r²SCAN predicts that a (101̄0)-oriented surface of Al₅Rh₂ (No. 194) (top layer half a plane of Al, then Al) has an outer atoms move out from slab middle (Al) of -0.06 Å.
r²SCAN predicts that the (100) surface of ZnAl2O4 spinel (Fd-3m) (ending in half a plane of Zn over 2 O) has an outer atoms move out from slab middle (Zn) of -0.53 Å.
r²SCAN gives the (010) surface of CaV2O6 (C2/m) (ending in CaV2O6 over CaV2O6) an outer atoms move out from slab middle (V) of -0.14 Å and an outer atoms move out from slab middle (Ca) of 0.04 Å.
r2SCAN+rVV10 gives a (1 0 0)-oriented surface of Cu₂HgSe₄Sn (No. 31) (top layer half a plane of Cu₂Se₂, then HgSnSe₂, Cu₂Se₂ and HgSnSe₂) an outer atoms move out from slab middle (Se) of 0.24 Å and an outer atoms move out from slab middle (Cu) of -0.87 Å.
r²SCAN gives the (100) surface of Ag4OF2 (C2/m) (ending in half a plane of F over 2 Ag) an outer atoms move out from slab middle (F) of -0.22 Å.
r²SCAN predicts that a (213̄1)-oriented surface of O₁₂VY₆ (No. 148) (top layer O, then O and 2 O) has an outer atoms move out from slab middle (O) of -0.24 Å.
r²SCAN gives the (210) surface of CsBC3BrF9 (P213) (ending in F (out of CsBF2) over F (out of CF4), CF (out of C2F), F (out of 4 F), F, C, F (out of BF), B (out of BF), CsBr2F2, F, CF, 3 F (out of 4 F), C (out of C2F), CF3 (out of CF4), CsBF2, C2F2, CsBF (out of CsBF2) and CF4) an outer atoms move out from slab middle (F) of 0.05 Å.
r²SCAN predicts that a (0 0 1)-oriented surface of INaO₆Pb₂ (No. 14) (top layer Pb, then O) has an outer atoms move out from slab middle (Pb) of -0.26 Å.
r²SCAN predicts that the (001) surface of SrAg2Sn2 (I4/mmm) (ending in half a plane of Sr over Sn) has an outer atoms move out from slab middle (Sr) of -0.56 Å.
r²SCAN gives the (130) surface of Ti2GeSi3 (C2221) (ending in Ti2GeSi3 over Ti2GeSi3) an outer atoms move out from slab middle (Ge) of 0.07 Å, an outer atoms move out from slab middle (Si) of -0.10 Å and an outer atoms move out from slab middle (Ti) of -0.07 Å.
r²SCAN predicts that a (101̄1)-oriented surface of AlO₃Rh (No. 194) (top layer half a plane of Rh, then 2 O) has an outer atoms move out from slab middle (Rh) of -0.41 Å.
r2SCAN+rVV10 gives a (1 1 0)-oriented surface of Cs₂HgO₂ (No. 139) (top layer Cs₂HgO₂, then Cs₂HgO₂) an outer atoms move out from slab middle (O) of -0.10 Å, an outer atoms move out from slab middle (Cs) of 0.03 Å and an outer atoms move out from slab middle (Hg) of -0.09 Å.
r2SCAN+rVV10 gives a (0 1 0)-oriented surface of Ag₂HgSSnTe₃ (No. 8) (top layer Te, then Ag) an outer atoms move out from slab middle (Te) of 0.13 Å.
r2SCAN+rVV10 predicts that the (111) surface of CdSc2Se4 (Fd-3m) (ending in half a plane of Sc over Cd) has an outer atoms move out from slab middle (Sc) of -0.55 Å.
r²SCAN gives a (101̄0)-oriented surface of beta-berlinite (AlO₄P) (top layer half a plane of AlP, then 2 O) an outer atoms move out from slab middle (Al) of -1.44 Å and an outer atoms move out from slab middle (P) of -0.01 Å.
r²SCAN gives a (1 0 0)-oriented surface of Ca₅Si₄ (No. 12) (top layer Ca, then CaSi) an outer atoms move out from slab middle (Ca) of -0.11 Å.
r²SCAN predicts that a (1 0 0)-oriented surface of AuBaGa (No. 198) (top layer Au, then Ba) has an outer atoms move out from slab middle (Au) of -0.62 Å.
r²SCAN predicts that a (1 1 1)-oriented surface of Al₁₀CeFe₂ (No. 63) (top layer half a plane of Fe, then Al) has an outer atoms move out from slab middle (Fe) of -0.16 Å.
r²SCAN predicts that the (11-20) surface of Nd3CuSnS7 (P63) (ending in half a plane of Cu2Sn2S2 over 2 S) has an outer atoms move out from slab middle (Cu) of -0.77 Å, an outer atoms move out from slab middle (Sn) of -0.78 Å and an outer atoms move out from slab middle (S) of -0.11 Å.
r²SCAN gives a (101̄0)-oriented surface of NOZr₆ (No. 155) (top layer NOZr6, then NOZr6) an outer atoms move out from slab middle (O) of -0.14 Å and an outer atoms move out from slab middle (N) of -0.21 Å.
r²SCAN gives a (1 1 0)-oriented surface of SnSr (No. 63) (top layer Sr, then Sn) an outer atoms move out from slab middle (Sr) of -0.24 Å.
r2SCAN+U predicts that the (100) surface of ScCrF6 (Fm-3m) (ending in F over ScCrF4) has an outer atoms move out from slab middle (F) of 0.01 Å.
r²SCAN gives a (0 0 1)-oriented surface of AgBaCa (No. 14) (top layer Ca, then Ba) an outer atoms move out from slab middle (Ca) of -0.18 Å.
r2SCAN+rVV10 predicts that a (0 1 0)-oriented surface of C₁₂H₈Ag₂FeN₈ (No. 15) (top layer half a plane of H, then 2 C, 2 N, half a plane of H and 2 C) has an outer atoms move out from slab middle (H) of 0.07 Å.